Calculated properties

With r2SCAN, we obtain for the Fe-Co-Ga compound FeCoGa [I4mm] a 11 component of the elastic stiffness tensor in Voigt notation of 204 GPa, a 12 component of the elastic stiffness tensor in Voigt notation of 127 GPa, a 13 component of the elastic stiffness tensor in Voigt notation of 137 GPa, a 33 component of the elastic stiffness tensor in Voigt notation of 214 GPa, a 44 component of the elastic stiffness tensor in Voigt notation of 105 GPa and a 66 component of the elastic stiffness tensor in Voigt notation of 124 GPa.
Calculations on Zr4RuCu [Cmmm] with r2SCAN yield a 11 component of the elastic stiffness tensor in Voigt notation of 197 GPa, a 12 component of the elastic stiffness tensor in Voigt notation of 102 GPa, a 13 component of the elastic stiffness tensor in Voigt notation of 100 GPa, a 22 component of the elastic stiffness tensor in Voigt notation of 184 GPa, a 23 component of the elastic stiffness tensor in Voigt notation of 99.6 GPa and a 33 component of the elastic stiffness tensor in Voigt notation of 198 GPa.